Simulation summary

Task: estimate the r²SCAN+rVV10 result for an O atom (bonded to P, and to Si of the surface) of intact adsorbed BuPO3H2 on amorphous SiO2 bearing 4.1 fluorine atoms per square nanometer (coverage 0.69 per nm²) (remark: one small patch, and a learned potential made the glass; the surface is metastable, as it has a lower form).
Answer: interatomic distance between bonded O and P atoms 1.52 Å, O–Si bond length to the surface 1.74 Å and vertical distance above the highest heavy atom of the adsorbate-free surface -1.9 Å